{"formula": "a-SiO2 (4.1 OH/nm²)", "case": "dichlorobis(cyclopentadienyl)hafnium adsorbed on a full inhibitor layer of (dimethylamino)trimethylsilane (bound by SiMe3(NMe2) + H* → SiC3H9* + C2H7N; 2.8 per nm²), less one molecule per cell,, 1.45 nm² surface unit cell, gas-phase pressure of 10 Pa", "xc": "transition-state theory on ωB97M-V//r²SCAN+rVV10", "remark": "not checked against measurements; one patch of a glass that a learned potential made; the slab has a lower form; with estimated vibrations", "log10(equilibrium coverage) of the molecularly adsorbed species at 250 °C, as a fraction of sites and with reactions neglected": -5.2}
{"formula": "amorphous Si3N4 with 4.3 NH2 and 4.3 NH per nm²", "case": "tricarbonyl(trimethylenemethane)ruthenium adsorbed on a full inhibitor layer of HCOOH (bound by HCOOH + NH2* → CHO2* + NH3; 4.3 per nm²), 1.16 nm² cell, gas at 10 Pa", "xc": "transition-state theory on optB88-vdW//r²SCAN+rVV10", "remark": "not checked against measurements; one patch of a glass that a learned potential made; the slab has a lower form; with estimated vibrations", "log10(equilibrium coverage) of the molecularly adsorbed species at 250 °C, as a fraction of sites and with reactions neglected": -6.8}
{"formula": "pristine TiN(100)", "case": "W(CO)6 adsorbed, 1.16 nm² surface unit cell, gas-phase pressure of 10 Pa", "xc": "transition-state theory on rev-vdW-DF2//r²SCAN+rVV10", "remark": "not checked against measurements", "log10(equilibrium coverage) of the molecularly adsorbed species at 250 °C, as a fraction of sites and with reactions neglected": -4.8}
{"formula": "bare Ru(0001) surface", "case": "RuO4 adsorbed on a full inhibitor layer of 3-hexyne (bound by hexyne → C6H9* + ½ H2; 3.2 per nm²), less one molecule per cell,, 1.57 nm² surface unit cell, gas-phase pressure of 10 Pa", "xc": "transition-state theory on r²SCAN+rVV10", "remark": "not checked against measurements; with estimated vibrations", "log10(equilibrium coverage) of the molecularly adsorbed species at 250 °C, as a fraction of sites and with reactions neglected": 0.0}
{"formula": "bare W(110) surface", "case": "methoxo(methyl)bis(methylcyclopentadienyl)hafnium adsorbed on a full inhibitor layer of butylphosphonic acid (bound by BuPO3H2 → PC4H10O3* + ½ H2; 5.4 per nm²), 1.48 nm² surface unit cell, gas-phase pressure of 10 Pa", "xc": "transition-state theory on optB88-vdW//r²SCAN+rVV10", "remark": "not checked against measurements; with estimated vibrations", "log10(equilibrium coverage) of the molecularly adsorbed species at 250 °C, as a fraction of sites and with reactions neglected": -7.9}